DFT results

r²SCAN+D3(BJ) run on WHfS₂Se₂ (space group Pm) finished: volume = 21.1 Å³ per atom
PBEsol run on tetragonal SnP, -3% equibiaxial strain in (001) finished: computed band gap = 0.00 eV
PBE run on PbGeS₂Se₂, 2D sheet, biaxial in-plane strain ε = +2.4% finished: work function = 6.06 eV
GFN1-xTB (tight binding) run on Pb₃Se₂Te (space group Immm), under uniaxial strain of -2.4% in the [010] direction finished: energy relative to the unstrained cell = 15.84 meV/atom, uniaxial stress, positive in tension = -8.011 GPa
revTPSS run on MgGeO₂ (space group P4mm) (remark: doubtful: it includes the strain energy of another functional's geometry) finished: formation energy = -1.68 eV per atom
HSE06 run on rock-salt CsCl (space group Fm3̄m), under uniaxial strain of -2% in the [110] direction finished: computed band gap = 6.27 eV; vs expt.: unstrained CsCl (Pm-3m): band gap = 8.2 eV
vdW-DF run on Cd₂SeTe (space group R3̄m) finished: formation energy = -0.41 eV per atom
PBE run on Ta₂MoCN₂ (space group Amm2) finished: formation energy = -0.77 eV per atom